First-principles data

| Compound | Case | Method | Remark | Result |
|---|---|---|---|---|
| Ca-doped tetragonal (P42/nmc) ZrO2 with Ca on 6.25% of cation sites and compensating vacancies on 3.12% of O sites | lattice-matched to the polar phase's (111) plane under +2% biaxial strain, own minimum-energy orientation, cation disorder from a single Zr30Ca2O62 SQS | GGA-PBEsol | the same calculation in r2SCAN+rVV10 missed its lab check; the tetragonal cell is distorted, and is tetragonal only on average | mean strain-clamped static permittivity, electronic plus ionic 35.7; clamped out-of-plane static dielectric constant, with the fourfold axis tilted about 55° from the normal 27.8; minimum principal static dielectric constant (clamped, constant strain) 25.8; intermediate principal low-frequency dielectric constant at constant strain, ionic plus electronic 30.2; largest principal static dielectric constant at fixed strain 51.2 |
| sub-stoichiometric tetragonal Hf0.25Zr0.75O2 (P42/nmc) with 3.12% uncompensated vacancies on O sites | cell and ions relaxed to zero stress, single Zr24Hf8O62 SQS cell | HSE06 hybrid DFT | the same calculation in r2SCAN+rVV10 missed its lab check | mean strain-clamped static permittivity, electronic plus ionic 54.6; minimum principal static dielectric constant (clamped, constant strain) 18.4; intermediate principal low-frequency dielectric constant at constant strain, ionic plus electronic 72.1; largest principal static dielectric constant at fixed strain 73.3 |